Simulation summary

clean cubic TaN(100) in a distorted geometry, surface Ta atom (bonded to 5 N, and to C of the adsorbate; 0.6 Å below the adsorbate-free surface's top heavy atom) beside intact adsorbed pyridine, coverage 0.65 × 10¹⁴ cm⁻² by RPBE ΔSCF on r²SCAN+rVV10 geometries (remark: its lab check passed, but had no case like this; the thin slab distorts; the surface is metastable, as it has a lower form; the slab is probably too thin, so it may be 0.4 eV off; its calibration, in a metal, may not carry over) → Ta 4f7/2 XPS peak position on a Fermi-referenced binding-energy scale calibrated with one measured line 23.73 eV